Simulation summary

1. KCuO in I4/mmm, on the lattice of RbCuO: mBJ conduction-band effective mass 0.70 mₑ
2. bismuth scandate in #161, biaxial ε_∥ = -1.5%, (0001) plane: mBJ conduction-band effective mass 0.72 mₑ